Computed values

DFT (r2SCAN) run on Cu6 Ga4 S9 (space group Cm, no. 8) finished: magnetic moment = 0.00 Bohr magnetons per atom
DFT (r2SCAN) run on Ge1 Rh1 Zn1 (space group Pnma, no. 62) finished: magnetic moment = 0.00 Bohr magnetons per atom
DFT (r2SCAN) run on Lu1 Na1 O2 (space group P6₃mc, no. 186) finished: donor level depth E_C − E_D (hydrogenic model) = 43.51 meV, effective Bohr radius of a hydrogenic donor = 12.4 Å, total (electronic + ionic) dielectric constant ε_0 for screening of a point charge = 13.3
PBEsol, harmonic run on Pt1 Ra2 (space group Fm-3m, no. 225) finished: minimum PBEsol ω_opt at Γ (< 0 if imaginary) = 67 1/cm, PBEsol maximum zone-center phonon frequency without the nonanalytic term = 76 1/cm, PBEsol frequency of the softest cell-doubling mode (negative values denote imaginary modes) = 14 1/cm, PBEsol minimum phonon frequency ω_min (negative if imaginary, otherwise set to 0) = 0 1/cm, maximum phonon frequency (PBEsol) = 92 1/cm, average phonon wavenumber in GGA-PBEsol = 57 1/cm